Computed values

shorted parallel-plate capacitor made of (0001)-oriented WZ Al0.67Sc0.33N and (111)-oriented, titanium-terminated TiN electrodes, 8 cation planes thick, ordered alloy with zigzag chains of the rarer cation, rock-salt TiN strained to fit the film, single domain, with 1/3 N added for each outermost cation at its top interface, polarized toward the top interface, at the interface that the polarization points toward by r²SCAN+rVV10 (remark: not checked against measurements; the electrode is strained by up to 5.6%) -> surface density of contacts between the film's N and the electrode's Ti 10.9 per nm², shortest N(film)–Ti(electrode) distance 1.95 Å, average length of interfacial contacts between N atoms of the film and Ti atoms of the electrode 1.97 Å, surface density of contacts between the film's Sc and the electrode's Ti 3.6 per nm², shortest Sc(film)–Ti(electrode) distance 3.08 Å, average length of interfacial contacts between Sc atoms of the film and Ti atoms of the electrode 3.08 Å
shorted parallel-plate capacitor made of (0001)-oriented WZ GaN and (111)-oriented, nitrogen-terminated TiN electrodes, 8 cation planes thick, rock-salt TiN strained to fit the film, abrupt single-domain model, at the interface that the polarization points away from by r²SCAN+rVV10 (remark: not checked against measurements; the electrode is strained by up to 6.6%; an electrode reconstructed) -> surface density of contacts between the film's N and the electrode's Ti 11.4 per nm², shortest N(film)–Ti(electrode) distance 2.04 Å, average length of interfacial contacts between N atoms of the film and Ti atoms of the electrode 2.04 Å, surface density of contacts between the film's Ga and the electrode's Ti 34.2 per nm², shortest Ga(film)–Ti(electrode) distance 3.25 Å, average length of interfacial contacts between Ga atoms of the film and Ti atoms of the electrode 3.25 Å
short-circuited Ti(0001)/wurtzite Al0.67Sc0.33N(0001)/Ti(0001) capacitor, 8 cation planes thick, ordered alloy with zigzag chains of the rarer cation, hcp Ti strained to fit the film, single domain, at the interface that the polarization points away from by r²SCAN+rVV10 (remark: not checked against measurements; an electrode reconstructed; an interface reacted) -> surface density of contacts between the film's N and the electrode's Ti 54.3 per nm², shortest N(film)–Ti(electrode) distance 1.97 Å, average length of interfacial contacts between N atoms of the film and Ti atoms of the electrode 2.08 Å, surface density of contacts between the film's Al and the electrode's Ti 21.7 per nm², shortest Al(film)–Ti(electrode) distance 2.55 Å, average length of interfacial contacts between Al atoms of the film and Ti atoms of the electrode 2.81 Å